Simulation summary

K2MgGeS4 (space group C2), (100) surface, 3.5 Å film by HISS+SOC => calculated band-gap energy 3.7 eV
D03 Fe3Si, Co substituting for Si, substituted fraction x = 1/8 by optPBE-vdW (remark: doubtful: it includes the strain energy of another functional's geometry) => substitution energy E_sub 1.4 eV
V9Zn2Si16 (space group P1), close pair by GGA-PBEsol => mean density of states in a window of roughly ±0.4 eV centred on E_F 0.469 states/eV per atom
(110) Ba2Sn3O8 surface (space group C2/m, #12), 11.4-Å-thick slab by HSE12 (remark: doubtful: it includes the strain energy of another functional's geometry) => E_surf 0.8 J/m^2
TaNiAl2, (110) film, around 8 Å in thickness, indices relative to the ordered structure's axes, outermost Al exchanged for Ga by optB88-vdW => mean density of states in a window of roughly ±0.2 eV centred on E_F 0.542 states/eV per atom
Ag7Cu (space group Cmmm, #65) by r²SCAN => mean density of states in a window of roughly ±0.4 eV centred on E_F 0.253 states/eV per atom
WTi2VC4 (space group P-1, #2) by GGA-PBEsol => mean density of states in a window of roughly ±0.4 eV centred on E_F 0.374 states/eV per atom
BaZnO2 (space group Pnma, #62), F substituting for O (3-fold site), substituted fraction x = 1/16 by r²SCAN => unit-cell parameter a 6.092 Å, unit cell dimension b 3.514 Å, lattice parameter c 12.43 Å, doped-site bond distance d_avg, averaged over the 3 nearest neighbours 2.421 Å, volumetric strain based on volume per atom 1.949 %